ZnAlAsS (R3m) by PBEsol+D3(BJ) → volume 20.5 Å³/atom
Cd5ZnS6 (P3m1, trigonal) by PBEsol (remark: without LO-TO splitting) → top optical phonon 323 cm-1
IrNi2MgB (P4/mmm) by PBEsol → elastic constant C33 502.3 GPa, elastic constant C44 69.54 GPa, Poisson's ratio (Hill average) 0.288, longitudinal speed of sound in a polycrystal 5.741 km/s, transverse speed of sound in a polycrystal 3.131 km/s, elastic Debye temperature 454.8 K
BiYO3 (R-3) by HSE06+D3(BJ) → lowest optical phonon at the zone centre (negative if imaginary) 116.0 cm⁻¹